Simulation summary

transition-state theory on optB88-vdW//r2SCAN+rVV10 gives the reaction O-H* + Hf(OtBu)4 → O-Hf(OtBu)3* + tBuOH (Hf(OtBu)4 = tetrakis(tert-butoxo)hafnium) at a full inhibitor layer of (dimethylamino)trimethylsilane (bound by SiMe3(NMe2) + H* → SiC3H9* + C2H7N; 2.5 per nm²) on amorphous HfO2 with 6.7 OH/nm² (cell footprint 1.19 nm², gas pressure set to 10 Pa) (remark: not checked against measurements; a surface atom is drawn up, over an unknown barrier; crowded by its periodic images; from a constrained structure, not a true saddle; one patch of a glass that a learned potential made; the top may be a constrained point on the way into the layer; with estimated vibrations) an activation energy of the reaction from the adsorbed state, from the local Arrhenius slope at 250 °C of 1.24 eV and a base-10 logarithm of the unimolecular rate constant from the adsorbed state in s⁻¹ at 250 °C of -3.2.

hybrid DFT (HSE06) gives interstitial Si in α-quartz SiO2 [P3221] (in its lowest form at each charge) (remark: a doubtful state; depends on the cell's size; not checked against measurements) a defect relaxation volume in charge state +1 at EF = E_VBM of 32.7 Å³ and a relaxation volume (charge state +1, electron reservoir at the CBM) of 49.5 Å³.

DFT (PBEsol) gives AlN (wurtzite), Sc content 8.33% of cation sites ((0001) film, +3% biaxial strain, one Al44Sc4N48 SQS, single-domain) (remark: not checked against measurements) a C11 of 310 GPa, a C12 of 107 GPa, a C13 of 113 GPa, a C33 of 216 GPa and a C44 of 119 GPa.

LAK on r2SCAN geometries predicts that an O atom (neighbours Ga at 1.81 Å (which has 4 O), Ga at 1.90 Å (6 O), In at 2.02 Å (5 O); 2.5 Å from the defect) at an O vacancy holding one H (charge +1; as H on metal; the missing O was bonded to 2 In and 2 Ga; nearest metals Ga at 1.8 Å, Ga at 2.2 Å, In at 2.3 Å, In at 2.7 Å and Ga at 3.5 Å) in a-In-Ga-O (cation ratio In:Ga = 1:2) (remark: such values missed their lab check; a learned potential made the glass; includes a lasting rearrangement of the glass) has a C_Q (e²qQ/h) of ¹⁷O of 5.06 MHz and an electric field gradient asymmetry parameter of 0.06.

DFT (r2SCAN) predicts that Hf0.5Zr0.5O2:Ca (Pca2₁, 3.12% cation-site substitution, 1.56% of O sites vacant for charge balance) (film orientation (111), biaxial strain -2%, one Zr16Hf15CaO63 SQS, switching path: uniform, via tetragonal) (remark: the same calculation in r2SCAN+rVV10 missed its lab check; the tetragonal structure is distorted; real films switch at far lower fields) has a forward intrinsic coercive field (maximum-slope estimate from the switching path) of 8.6 MV/cm and an intrinsic coercive field from max. dE/dP along the path, backward switching of 7.1 MV/cm.

ωB97M-V//ωB97X-D3(BJ) predicts that gaseous (CF3)2CHOH (name: hexafluoroisopropanol) has a vertical ionisation energy (VIE) of 12.15 eV and an AIE of 11.33 eV.

DFT (r2SCAN) gives the Ru interstitial in hexagonal La2O3 (in the lowest-lying minimum on its diffusion path) (remark: the supercell may bias an open shell's anisotropy; not checked against measurements) a lowest diagonal component of the elastic dipole tensor in its principal axes, for charge state +1 and a Fermi level at the valence band edge (positive if it swells the crystal) of -1.2 eV, an elastic dipole P_mid (intermediate eigenvalue, positive for outward expansion of the crystal), charge +1, EF = VBM of 5.4 eV and a P1 in the +1 charge state for EF = Ev (elastic dipole principal values ordered P1 ≥ P2 ≥ P3, positive for dilatation of the crystal) of 12.5 eV.

DFT (r2SCAN) predicts that Ta [Im-3m] (under a constant hydrostatic tension of 2 GPa, in tension along [111], other stresses relaxed, stress and strain counted from the hydrostatic state) (remark: the structure may change to another form before the highest stress) has a length of the most stretched Ta–Ta bond at 9.4% tensile strain of 3.139 Å, a length of the most stretched Ta–Ta bond at 10% tensile strain of 3.157 Å, a length of the most stretched Ta–Ta bond at 12.5% tensile strain of 3.229 Å, a length of the most stretched Ta–Ta bond at 15% tensile strain of 3.301 Å and a length of the most stretched Ta–Ta bond at 17.5% tensile strain of 3.372 Å.

PBEsol on r2SCAN geometries gives Si on the Al site in Al3Ti [I4/mmm] (energetically preferred inequivalent site, rich-limit μ set by the bulk elements or by vacancies forming spontaneously, secondary compounds excluded) (remark: not checked against measurements) a dissolution energy of Si from bulk Si (Ti-rich) of -0.93 eV and a dissolution energy of Si from bulk Si (Al-rich) of -0.39 eV.

vdW-DF2 predicts that GaCl3 adsorbed on Ru(0001)-(2×2)-O with 0.25 ML O in hcp hollows (molecular adsorption, coverage 0.99 nm⁻²) (remark: at best metastable, as a reacted form is lower in r2SCAN+rVV10) has a shortest Ga-O bond length between adsorbate and surface of 1.97 Å.

rev-vdW-DF2 gives O3 adsorbed on O-precovered Rh(111) with 6.0 O atoms per nm² (surface cell area 1.01 nm²) (remark: an adsorbed state may be short-lived; it may split as it lands) a minimum adsorbate–surface O–Rh distance of 1.96 Å and a longest intra-adsorbate O-O bond length of 1.41 Å.

scalar-relativistic r2SCAN predicts that an isolated system of one neutral hydrogen atom and one neutral iodine atom (lowest-lying state found, rV(r)/(Z_1Z_2) in atomic units) (remark: not checked against measurements) has a screening function of the repulsive pair potential at 0.6 Å of 0.0591, a screening function of the repulsive pair potential at 0.7 Å of 0.0418, a screening function of the repulsive pair potential at 0.8 Å of 0.0284, a screening function of the repulsive pair potential at 0.9 Å of 0.0180, a screening function of the repulsive pair potential at 1 Å of 0.0101 and a screening function of the repulsive pair potential at 1.1 Å of 0.00421.